DFT results

Crystal & Symmetry & Functional & B_0 [GPa] \\
\hline
La1 Ni1 Sn2 & Cmcm, No. 63 & r²SCAN & 83 \\
Cu16CoMo7O32 & P1 & r²SCAN & 47 \\